First-principles data

According to DFT (r2SCAN), epsilon-VO(PO4) (Cc) has an optical dielectric constant calculated with r2SCAN of 4.37.

According to DFT (r2SCAN), Ca2TiSnO6 (R3) has an optical dielectric constant calculated with r2SCAN of 4.50.

According to DFT (r2SCAN), K2MgSnS4 (P2/m) has an optical dielectric constant calculated with r2SCAN of 4.84.

At the DFT (r2SCAN) level, TiPN3 (Pmc21) shows an optical dielectric constant calculated with r2SCAN of 6.97.

According to DFT (r2SCAN), NaBa2(BO3)F2 (P-421m) has an optical dielectric constant calculated with r2SCAN of 2.84.

According to DFT (r2SCAN), HfSnS3 (Cmc21) has an optical dielectric constant calculated with r2SCAN of 9.37.

At the DFT (r2SCAN) level, LiHgAs2O6 (R-3) shows an optical dielectric constant calculated with r2SCAN of 3.70.

At the DFT (r2SCAN) level, Be3WN4 (P63mc) shows an optical dielectric constant calculated with r2SCAN of 5.72.